compound  case  method  remark  C_Q(¹¹⁵In) [MHz]
a-InGaZnO4 (cooling rate 270 K/ps)  In atom (bonded to 6 O; to 5 O without the defect; 2.71 Å from the defect) at interstitial H (charge -1; as a hydroxyl; nearest metals Zn at 2.6 Å, In at 2.6 Å, In at 2.7 Å, Ga at 3.0 Å and In at 3.4 Å)  HSE06 on r2SCAN geometries  such values missed their lab check, which had only other elements; a learned potential made the glass; metals trap two of the electrons, and in HSE06 such forms are almost never as stable as charge +1  261